DFT results

Formula, Symmetry, System, Theory, V/N [Å³/atom]
trigonal CsLiSO, P3m1, -, PET-OMAD-S (machine-learned potential), 24.4
tetragonal La2FeAlO6, P4/mmm, under 4.5 GPa, MACE-MPA-0 (machine-learned potential), 11.4